First-principles data

With PBE, we obtain for a neutral Ge antisite on the C site (Ge_C) in C1 Ge2 Si3 (Cm, No. 8) (supercell size: 30 atoms) an average outward displacement of the defect's nearest neighbors of 0.366 Å and a largest host-atom relaxation distance of 0.409 Å. Calculations on Hf2 Mo1 N6 Ti3 (Cm, No. 8) with PET-OMat-S (machine-learned potential) yield a mean atomic volume of 10.5 Å3/atom.